Computed values

[r2SCAN] MnGaAl (P4/nmm): bandwidth of hyperbolic dispersion = 0.00 eV, C*ab = 2, CIE 1976 lightness (L*) = 76, a* (CIE 1976 L*a*b*) = 1, b* component in CIE L*a*b* color space = -2, smallest principal plasma frequency ħω_p = 3.02 eV
[r2SCAN] monoclinic Bi4Sb3Te (Pm, no. 6): bandwidth of hyperbolic dispersion = 0.00 eV, C*ab = 0.0, CIE 1976 lightness (L*) = 96, a* (CIE 1976 L*a*b*) = 0.00, b* component in CIE L*a*b* color space = 0.0, smallest principal plasma frequency ħω_p = 4.76 eV